DFT results

When an F atom (bonded to 2 Hf of the surface) of reacted HF (split into F (on Hf) and H (on Cl)) on chlorinated monoclinic HfO$_{2}$($\bar{1}$11), with 2.3 terminal Cl and 6.9 bridging Cl per nm² (adsorbed at an areal density of 0.76/nm²) is calculated with r2SCAN ΔSCF on r2SCAN+rVV10 geometries (remark: its lab check passed, but had no case like this; other products may be lower), the F 1s core-level binding energy (CLBE, from the surface's pre-adsorption vacuum level, aligned to one measured peak) is 691.24 eV.